First-principles data

We ran r²SCAN on Bi incorporated on the Ga sublattice (Bi_{Ga}) in β-Ga2O3 (octahedral Ga site, neutral) and found that its bismuth–oxygen separation for the 5th to 6th closest neighbouring oxygen atoms is 2.37 Å and its bond-stretching force constant k between Bi and its 5th through 6th closest O atoms is 3.0 eV/Å².